DFT results

gas-phase dissociation BH2(NEtMe) → BH(NEtMe) + H by ωB97M-V//ωB97X-D3(BJ) (remark: not checked against measurements) -> bond dissociation energy at 0 K 4.58 eV